Calculated properties

Q: What does HSE06 give for BeAg2SnSe4 (I-42m) (+2% biaxial strain in the (001) plane, other dimensions held)?
A: The calculated band gap Eg is 0.67 eV.

Task: estimate the r2SCAN result for Hf3GaC (Pm-3m, no. 221).
Answer: heat of formation -0.56 eV/atom

Task: estimate the PBEsol result for PbMg2ZnSe4 (Pm, no. 6).
Answer: heat of formation -0.81 eV/atom

Q: What does r2SCAN give for MgHg3S4 (R3m)?
A: The calculated direct band gap is 0.346 eV.